First-principles data

formula; symmetry; case; functional; remark; result
trirutile MgBi₂O₆; -; (001) in-plane biaxial strain of -1%; DFT (r2SCAN); doubtful; lowest q = 0 optical phonon frequency ν_opt (minus sign if imaginary) 58.44 cm-1
orthorhombic ordered Ga₀.₈Al₀.₂P; Imm2; -; rVV10; -; computed band gap E_g 1.6 eV
monoclinic ordered InSe₀.₅S₀.₅; Cm; +2% uniaxial strain parallel to [010]; rev-vdW-DF2; -; computed lowest direct band-gap energy E_dir 1.189 eV
trigonal CsPbBiCl₆; P312; -; DFT (r2SCAN); -; computed lowest direct band-gap energy E_dir 3.956 eV
orthorhombic ordered PbGe₀.₂₅Sn₀.₇₅; Cmm2; +3.6% uniaxial strain parallel to [001]; mBEEF; -; DOS near E_F (about ±0.2 eV) 0.203 states/eV per atom
hexagonal niobium(II) sulfide; P6̄m2; (101̄0) in-plane biaxial strain of -1%; DFT (PBEsol); without LO-TO splitting; highest phonon wavenumber at q = 0 (without LO–TO splitting) 384 cm-1
monoclinic CaZn₂PI₃; Pm; -; DFT (r2SCAN); -; lowest q = 0 optical phonon frequency ν_opt (minus sign if imaginary) 24.96 cm-1
tetragonal Ta₂Mo₂GeSi; P4mm; -; DFT (PBEsol); -; (ρλ)_c 22.98 10⁻¹⁶ Ω m²